Calculated properties

crystal & case & theory & remark & result \\
\hline
α-cristobalite SiO2(101) slab with 4.9 single Si–OH groups per square nanometer of surface & reaction O-SiH(NMe2)2* + H2O → O-Si(NMe2)2(OH)* + H2 (co-reactant's ligand exchange; following O-H* + SiH(NMe2)3 → O-SiH(NMe2)2* + HNMe2; the grafted Si is bonded to one O of the surface), slab area 1.63 nm² per cell & transition-state theory on HSE06-D3(BJ)//r²SCAN+rVV10 with a CCSD(T) cluster correction & r2SCAN+rVV10 missed its lab check on barriers; a higher saddle may lie on the way & log10 of the barrier-crossing rate in s⁻¹ per vacant site from the gas phase at 100 °C and 1 Torr -15.9; log10 of the barrier-crossing rate in s⁻¹ per vacant site from the gas phase at 200 °C and 1 Torr -12.3; log10 of the barrier-crossing rate in s⁻¹ per vacant site from the gas phase at 300 °C and 1 Torr -9.9; log10 of the barrier-crossing rate in s⁻¹ per vacant site from the gas phase at 400 °C and 1 Torr -8.2; log_10 k(100 °C) for barrier crossing by the adsorbed reactant (k in s⁻¹) -13.4; log_10 k(200 °C) for barrier crossing by the adsorbed reactant (k in s⁻¹) -8.1 \\
fluorinated α-Al2O3(0001), with 10.2 F per nm² & ligand transfer F* + SiHCl(CH3)2 → H* + SiFCl(CH3)2, which hands H to a top Al atom (originally bonded to 2 O and 2 F), 1.37 nm² cell & transition-state theory on r²SCAN+rVV10 & this method missed its lab check on barriers; the starting site has a lower form & log10 r (r in s⁻¹ per free site) from the gas phase at 1 Torr, 150 °C -3.5; log10 r (r in s⁻¹ per free site) from the gas phase at 1 Torr, 250 °C -2.8; log10 r (r in s⁻¹ per free site) from the gas phase at 1 Torr, 350 °C -2.3; base-10 logarithm of the forward rate constant in s⁻¹ at 150 °C, with the adsorbed state as the initial state 3.0; base-10 logarithm of the forward rate constant in s⁻¹ at 250 °C, with the adsorbed state as the initial state 4.6; base-10 logarithm of the forward rate constant in s⁻¹ at 350 °C, with the adsorbed state as the initial state 5.7 \\
otherwise chlorine-covered, 2×1-reconstructed (001) surface of silicon & reaction P(SiH3)3(g) → P(SiH3)2* + SiH3* (dissociative adsorption) at the two atoms of one dimer (bare Si and bare Si), slab area 2.36 nm² per cell & transition-state theory on rev-vdW-DF2//r²SCAN+rVV10 & r2SCAN+rVV10 missed its lab check on barriers & log10 of the barrier-crossing rate in s⁻¹ per vacant site from the gas phase at 600 °C and 1 Torr 4.2; log10 of the barrier-crossing rate in s⁻¹ per vacant site from the gas phase at 800 °C and 1 Torr 3.2; log10 of the barrier-crossing rate in s⁻¹ per vacant site from the gas phase at 1000 °C and 1 Torr 2.6; log_10 k(400 °C) for barrier crossing by the adsorbed reactant (k in s⁻¹) 10.2; log_10 k(600 °C) for barrier crossing by the adsorbed reactant (k in s⁻¹) 10.7; log_10 k(800 °C) for barrier crossing by the adsorbed reactant (k in s⁻¹) 11.0 \\
Br-Ge(100) surface (2×1, 1 Br on each dimer atom) & etch step (*Ge)2(*GeBr)GeBr + H2O(g) → (*Ge)2(*GeBr)Ge(OH) + HBr(g) (H2O replacing Br), supercell cross-section 1.28 nm² & transition-state theory on rev-vdW-DF2//r²SCAN+rVV10 & r2SCAN+rVV10 missed its lab check on barriers & log₁₀ of the barrier-crossing rate (s⁻¹ per free site) from the gas phase at 25 °C and 1 Torr -7.2; log₁₀ of the barrier-crossing rate (s⁻¹ per free site) from the gas phase at 250 °C and 1 Torr -3.3; log₁₀ of the barrier-crossing rate (s⁻¹ per free site) from the gas phase at 600 °C and 1 Torr -1.1; log10 of the forward rate constant (s⁻¹) at 25 °C, starting from the adsorbed reactant -3.8; log10 of the forward rate constant (s⁻¹) at 250 °C, starting from the adsorbed reactant 3.0; log10 of the forward rate constant (s⁻¹) at 600 °C, starting from the adsorbed reactant 6.6 \\
otherwise clean GaSb(110) & reaction H2(g) + CH3* → H* + CH4(g) (exchange with a surface group; the molecule's H atom bonds to the surface group's C atom, and the rest of the molecule stays on the surface) at a surface Ga atom, a neighbouring Sb bears H, 1.58 nm² cell & transition-state theory on HSE06-D3(BJ)//r²SCAN+rVV10 & not checked against measurements & log10 r (r in s⁻¹ per free site), from the gas phase at 1 Torr and 400 °C -7.3; log10 r (r in s⁻¹ per free site), from the gas phase at 1 Torr and 550 °C -5.3; log10 r (r in s⁻¹ per free site), from the gas phase at 1 Torr and 700 °C -4.0 \\
InN(0001) with adsorbed H & reaction AlCl3(g) + H* → AlCl2* + HCl(g) (exchange with a surface group; the molecule's Cl atom bonds to the surface group's H atom, and the rest of the molecule stays on the surface) at a surface In atom, H on 3 of every 4 surface atoms, 1.30 nm² slab cell & transition-state theory on rev-vdW-DF2//r²SCAN+rVV10 & not checked against measurements & log10 r (r in s⁻¹ per free site), from the gas phase at 1 Torr and 400 °C 0.0; log10 r (r in s⁻¹ per free site), from the gas phase at 1 Torr and 550 °C 0.3; log10 r (r in s⁻¹ per free site), from the gas phase at 1 Torr and 700 °C 0.5; base-10 logarithm of the rate constant (s⁻¹) at 400 °C, with the adsorbed state as the initial state 1.2; base-10 logarithm of the rate constant (s⁻¹) at 550 °C, with the adsorbed state as the initial state 3.3; base-10 logarithm of the rate constant (s⁻¹) at 700 °C, with the adsorbed state as the initial state 4.8 \\
bare InP(110) & etch step *In + *PH2 + HBr(g) → *In-Br + PH3(g) (HBr turning PH2 into PH3; once the site has reacted with 2 HBr), 1.47 nm² cell & transition-state theory on r²SCAN+rVV10 & not checked against measurements; a lower path may exist; the reference surface relaxed to a lower form & log10 r (r in s⁻¹ per free site) from the gas phase at 1 Torr, 250 °C 4.6; log10 r (r in s⁻¹ per free site) from the gas phase at 1 Torr, 600 °C 4.1; base-10 logarithm of the forward rate constant in s⁻¹ at 25 °C, with the adsorbed state as the initial state 10.2; base-10 logarithm of the forward rate constant in s⁻¹ at 250 °C, with the adsorbed state as the initial state 11.2; base-10 logarithm of the forward rate constant in s⁻¹ at 600 °C, with the adsorbed state as the initial state 11.8 \\
4H-SiC(0001) surface with each topmost Si atom terminated by one H atom & etch step (*C)3Si• + CF4(g) → (*C)3SiF + CF3(g) (the dangling bond taking F from CF4), supercell cross-section 0.98 nm² & transition-state theory on HSE06-D3(BJ)//r²SCAN+rVV10 & this method missed its lab check on barriers; on the hexagonally stacked one of this polytype's two terraces; semilocal DFT tends to lower or remove radicals' barriers & log₁₀ of the barrier-crossing rate (s⁻¹ per free site) from the gas phase at 25 °C and 1 Torr -16.9; log₁₀ of the barrier-crossing rate (s⁻¹ per free site) from the gas phase at 250 °C and 1 Torr -8.2; log₁₀ of the barrier-crossing rate (s⁻¹ per free site) from the gas phase at 600 °C and 1 Torr -3.3; log10 of the forward rate constant (s⁻¹) at 25 °C, starting from the adsorbed reactant -8.7 \\